DFT results

1. O-vacancy defect in an a-In-Zn-O film composition of In:Zn = 5:1 (atomic), 174-atom sample no. 4, Fermi level at the conduction band minimum, against ½O2: DFT-r2SCAN (remark: a learned potential made the glass; not checked against measurements; corrected for the glass's own relaxation) lowest formation energy plus long-range migration barrier (charge +2) 2.29 eV